Simulation summary

Crystal  Case  Method  Remark  Result
interstitial Ag in amorphous Na2Si2O5  charge q = 0, average of all cells  PBEsol on r2SCAN geometries  not checked against measurements; a learned potential made the glass  migration barrier over 10 Å from the lowest-energy site 0.75 eV
Si–N bond rupture upon H3PO4 attack on the silicon nitride model compound Si(OH)2F-NHSiH3 in aqueous media  microsolvated by 3 extra waters, 1 mol/L etchant, associative route  ωB97M-V/SMD//B3LYP-D4  this method missed its lab check; ωB97M-V's Si-N barriers are far below those from measured etch rates  ΔG‡(25 °C, largest rise from reactants or any earlier minimum) 36.2 kJ mol⁻¹; log10(k_Eyring/s⁻¹) per bond at 25 °C with 1 mol/L etchant 6.5; log_10 of the per-bond second-order Eyring rate constant (M⁻¹ s⁻¹) at 25 °C in the dilute limit 6.5